Simulation summary

Q: What does TASK give for rock-salt baria?
A: The theoretical band gap is 3.39 eV.
When it is measured, the band gap is 3.98 eV (NaCl structure, 2 K, direct, at X).

Q: What does r2SCAN give for Ag$_{2}$GeSe$_{4}$Zn (I-42m)?
A: The theoretical band gap is 0.22 eV.

Task: estimate the WC result for AlLu$_{3}$ (Pm-3m) (in the La$_{3}$Al lattice).
Answer: theoretical band gap 0.00 eV

Task: estimate the HSE06+D3(BJ) result for Hf$_{3}$S$_{4}$Se$_{2}$ (P3m1).
Answer: theoretical band gap 1.23 eV